DFT results

We ran r2SCAN on La4IrIn (space group F-43m) and found that its cell volume per atom is 31 Å3/atom. When UCm4O10 (space group I4/m, tetragonal) is calculated with r2SCAN, the cell volume per atom is 13 Å3/atom. When RbTlMoBr6 (space group P-31c, trigonal) is calculated with r2SCAN+U+rVV10, the cell volume per atom is 36 Å3/atom. We ran r2SCAN+rVV10 on Pr4Bi3 (space group I-43d, cubic) and found that its cell volume per atom is 33 Å3/atom. We ran r2SCAN on La3Ru2Pd2Ge4 (space group Immm, orthorhombic) and found that its cell volume per atom is 21 Å3/atom. When Nb2Co21B6 (space group Fm-3m) is calculated with r2SCAN, the cell volume per atom is 10 Å3/atom. We ran r2SCAN on CaRhAs2 (space group I4/mmm, tetragonal) and found that its cell volume per atom is 20 Å3/atom. When Ni5GeAs (space group P4/mmm) is calculated with r2SCAN, the cell volume per atom is 12 Å3/atom.